With GGA-PBE, we obtain for tetragonal YMn₄Si₄ (space group P4₂/n) a formation energy of -0.4 eV per atom.

Calculations on MoAg (space group P21/m) with GGA-PBEsol yield a formation energy of 0.4 eV per atom.

Calculations on In2AuSb3 (space group Cm) (Cm order) with GGA-PBEsol yield a formation energy of 0.0 eV per atom.

Measurements on Ga2O3 (C2/m) find a formation enthalpy of -1089.1 kJ/mol, or -2.2576 eV/atom (β, monoclinic). Calculations on beta-Ga$_2$O$_3$ (space group #12) with GGA-PBE yield a formation energy of -1.8 eV per atom.

With PET-OMAD-S+D3(BJ) (machine-learned potential), we obtain for AlSc2In2N5 (space group R3m) a formation energy of -1.1 eV per atom.

With r²SCAN, we obtain for V$_3$CdN (space group #221) (remark: doubtful) a formation energy of -0.5 eV per atom.

With optB88-vdW, we obtain for Ta$_4$NbC$_5$ (space group #166) (remark: doubtful: it includes the strain energy of another functional's geometry) a formation energy of -0.7 eV per atom.

Calculations on Ta2Nb3N5 (space group Immm) with r²SCAN yield a formation energy of -1.1 eV per atom.

With MACE-MPA-0 (machine-learned potential), we obtain for Sr$_2$ZrPbO$_6$ (space group #225) a formation energy of -2.6 eV per atom.

Measurements on LiAlO2 (phase not stated) find a formation enthalpy of -1188.7 kJ/mol (298 K). With MACE-MPA-0 (machine-learned potential), we obtain for LiAlO$_2$ (space group #166) a formation energy of -2.6 eV per atom.

Calculations on HfMoO$_5$ (space group #107) with r2SCAN+rVV10 (remark: doubtful: it includes the strain energy of another functional's geometry) yield a formation energy of -2.7 eV per atom.

Calculations on TiNbVSi6 (space group P2) with SevenNet-l3i5 (machine-learned potential) yield a formation energy of -0.5 eV per atom.

With GGA-PBEsol, we obtain for BaCaZr$_2$O$_6$ (space group #44) (remark: doubtful: it includes the strain energy of another functional's geometry) a formation energy of -3.5 eV per atom.

With GGA-PBEsol, we obtain for cubic SrIrO$_3$ a formation energy of -1.6 eV per atom.

With GGA-PBEsol, we obtain for AlCoPtNi (space group Pmm2) a formation energy of -0.4 eV per atom.

With SCAN, we obtain for In4P2AsSb (space group Cm) (remark: doubtful: it includes the strain energy of another functional's geometry) a formation energy of -0.3 eV per atom.

With LDA, we obtain for Sr$_2$TiRuS$_6$ (space group #87) (remark: doubtful: it includes the strain energy of another functional's geometry) a formation energy of -1.4 eV per atom.

Calculations on Mg3Se2Te (space group P63mc) with GGA-PBEsol yield a formation energy of -1.1 eV per atom.

Measurements on MgSO4 (Cmcm) find a formation enthalpy of -1284.9 kJ/mol (298 K). With MACE-MPA-0 (machine-learned potential), we obtain for α-MgSO$_4$ a formation energy of -2.1 eV per atom.

Calculations on Ga$_4$PAsSb$_2$ (space group #156) with PET-MAD-S 1.6 (machine-learned potential) yield a formation energy of -0.3 eV per atom.

Calculations on Ti$_3$V$_2$CN$_4$ (space group #160) with GGA-PBE (remark: doubtful: it includes the strain energy of another functional's geometry) yield a formation energy of -1.5 eV per atom.

With r2SCAN+rVV10, we obtain for GaAlN$_2$ (space group #160) (R3m-ordered, unlike-pair fraction 25%) (remark: doubtful: it includes the strain energy of another functional's geometry) a formation energy of -1.2 eV per atom.

Calculations on Sc2YN3 (space group C2/m) with GGA-PBE yield a formation energy of -1.8 eV per atom.

With PBE+D3, we obtain for In$_2$SbF (space group #129) (remark: doubtful: it includes the strain energy of another functional's geometry) a formation energy of -0.8 eV per atom.

With GGA-PBE, we obtain for CoPtSi$_4$ (space group #123) a formation energy of -0.5 eV per atom.

With r²SCAN, we obtain for Pd$_2$GeSi (space group #8) (remark: doubtful: it includes the strain energy of another functional's geometry) a formation energy of -0.4 eV per atom.

With MACE-MPA-0 (machine-learned potential), we obtain for Mo3Zr2N5 (space group R-3m) a formation energy of -0.8 eV per atom.

Calculations on NiPdSi$_2$ (space group #11) with MACE-MPA-0 (machine-learned potential) yield a formation energy of -0.5 eV per atom.

With GGA-PBEsol, we obtain for Hf$_2$Nb$_3$CN$_4$ (space group #71) a formation energy of -1.3 eV per atom.

Calculations on Er$_3$Co$_{13}$Al$_2$ (space group #166) with GGA-PBE yield a formation energy of -0.2 eV per atom.

Calculations on InGaSe$_2$ (space group #156) with r2SCAN+rVV10 (remark: doubtful: it includes the strain energy of another functional's geometry) yield a formation energy of -0.6 eV per atom.

Calculations on PtNi4 (space group C2/m) (spins ferromagnetic) with GGA-PBEsol yield a formation energy of 0.0 eV per atom.